First-principles data

Q: What does DFT (PBE) give for IrNiGeSi (space group #25)?
A: The density of states within about 0.4 eV of the Fermi level is 0.319 states/eV per atom.

Task: estimate the PET-OMat-S (machine-learned potential) result for the (010) facet of NbTiSiGe (space group #8) (film 3.6 angstroms in thickness).
Answer: surface energy 1.5 J/m²

Task: estimate the DFT (PBE) result for the (110) facet of Cu2Co (space group #225) (film 5.9 angstroms in thickness).
Answer: net magnetic moment 0.6 μB per atom

Task: estimate the DFT (PBEsol) result for the (10-11) facet of ordered Si0.5Sn0.5 (space group #166) (slab thickness 14.3 Å, H-passivated).
Answer: work function 4.0 eV